thermal ALD of Ti5Si3 on Si/Ti-terminated Ti5Si3(0001) from Ti(N(CH3)2)2Cl2, then SiHCl3, then H2 (doses: 10 Pa for 2 s then 100 Pa for 10 s then 100 Pa for 10 s, with 5 s purges) was studied in a mean-field microkinetic model on rev-vdW-DF2 (worse than guessing on published processes) (remark: this model missed its lab check; growth from the precursor alone may be false; the model has no sink for the precursor's carbon, so any that stays limits growth; some by-products' volatility is assumed; etching, with solid C favoured; that may be false, as this functional puts deposition too far uphill; the amount may depend on the film's assumed reach; the precursor alone deposits more if its residues can form a compound), where its net Si growth per cycle (400 °C) equals -5.6 atoms/nm² and its net Ti growth per cycle (400 °C) equals -9.4 atoms/nm².
thermal ALD of ZrSi2 on Si-terminated ZrSi2(021) (axes c < a < b) from ZrBr4, then SiH3CH3 (doses: 10 Pa for 2 s then 100 Pa for 10 s, with 5 s purges) was studied in a mean-field microkinetic model on RPBE//rev-vdW-DF2 (worse than guessing on published processes) (remark: this model missed its lab check; saturation is unsure, as dense layers rebuild the surface; no growth of ZrSi2; that may be false, as this functional puts deposition too far uphill), where its net Si growth per cycle (100 °C) equals 0.00 atoms/nm², its net Zr growth per cycle (100 °C) equals 0.00 atoms/nm², its net Si growth per cycle (200 °C) equals 0.00 atoms/nm² and its net Zr growth per cycle (200 °C) equals 0.00 atoms/nm².